DFT-r2SCAN predicts that SmVO4 (100) (I41/amd) has a H adsorption energy at an anion site of 0.25 eV.

DFT-r2SCAN predicts that Rb2TiAs2O8 (100) (Pnma) (on: anion) has a H adsorption energy at an anion site of 0.21 eV.

DFT-r2SCAN predicts that fresnoite-type Ba2VSi2O8 (100) (on: anion) has a H adsorption energy at an anion site of -0.44 eV.

DFT-r2SCAN gives Sr3Ir2O7 (100) (P2/c) a H adsorption energy at an anion site of 0.08 eV.

r2SCAN+U gives inverse spinel NiFe2O4 (001) (P4122) (on: anion) a H adsorption energy at an anion site of -2.33 eV.

r2SCAN+U gives calcite-type VBO3 (10-14) a H adsorption energy at an anion site of 0.01 eV.

r2SCAN+U with 2 eV on V predicts that Magnéli phase V4O7 (120) (on: anion, u: V 2) has a H adsorption energy at an anion site of -1.13 eV.

r2SCAN+U gives GdMo5O8 (011) (P21/c) (on: anion) a H adsorption energy at an anion site of -0.57 eV.

r2SCAN+U gives Y3WO7 (011) (Cmcm) a H adsorption energy at an anion site of -0.18 eV.

r2SCAN+U predicts that Mg4VO5 (101) (C2/m) (on: anion) has a H adsorption energy at an anion site of 1.66 eV.

DFT-r2SCAN gives Ti2SnO6 (10-11) (P-31m) a H adsorption energy at an anion site of -0.03 eV.

r2SCAN+U gives MgAl2O4 spinel (100) (Fd-3m) a H adsorption energy at an anion site of 0.60 eV.

r2SCAN+U with 3 eV on Ce predicts that Rb2CeMnO4 (111) (P2/m) (on: anion, u: Ce 3) has a H adsorption energy at an anion site of -0.84 eV.

r2SCAN+U predicts that the (010) surface of CaLaGaTiO6 (Pc) (on: anion) has a H adsorption energy at an anion site of 0.02 eV.

r2SCAN+U gives double perovskite Ba2NiWO6 (111) a H adsorption energy at an anion site of -0.42 eV.

r2SCAN+U gives HfV2O6 (001) (C2/m) a H adsorption energy at an anion site of -0.22 eV.

DFT-r2SCAN predicts that Gd4Zr3O12 (111) (P-1) (on: anion) has a H adsorption energy at an anion site of 0.98 eV.

r2SCAN+U gives the (010) surface of CaV4O8 (Cm) a H adsorption energy at an anion site of -0.41 eV.

r2SCAN+U predicts that the (001) surface of NiGa2O4 (Imma) has a H adsorption energy at an anion site of 0.28 eV.

r2SCAN+U predicts that the (100) surface of NbWO5 (C2/c) has a H adsorption energy at an anion site of -0.07 eV.

r2SCAN+U predicts that VSi2O6 (110) (C2/c) has a H adsorption energy at an anion site of -0.43 eV.

r2SCAN+U predicts that double perovskite NaGdMgWO6 (001) has a H adsorption energy at an anion site of 0.15 eV.

r2SCAN+U gives the (10-1) surface of Y5Mo2O12 (C2) a H adsorption energy at an anion site of -0.79 eV.

r2SCAN+U gives MgNi4O8 (0001) (R-3m) a H adsorption energy at an anion site of -1.68 eV.